Simulation summary

With AM05, we obtain for CaO2 in Cmcm (-1.5% biaxial strain in the (001) plane) a ΔE vs. the undeformed cell of 3.292 meV per atom and a mean in-plane stress (negative in compression) of -2.413 GPa.
Calculations on rhombohedral FrLuSe2 in R-3m (+1.6% biaxial strain parallel to (10-10), zero out-of-plane strain) with DFT-PBEsol yield a ΔE vs. the undeformed cell of 4.785 meV per atom and a mean in-plane stress (negative in compression) of 1.494 GPa.
With PET-OMat-S (machine-learned potential), we obtain for w-BN (-0.5% (11-20) biaxial strain) a ΔE vs. the undeformed cell of 0.869 meV per atom and a mean in-plane stress (negative in compression) of -4.875 GPa.
Calculations on trigonal Mg2CdO3 in P-3m1 (+1.6% biaxial strain parallel to (10-10), zero out-of-plane strain) with DFT-PBEsol yield a ΔE vs. the undeformed cell of 5.656 meV per atom and a mean in-plane stress (negative in compression) of 5.523 GPa.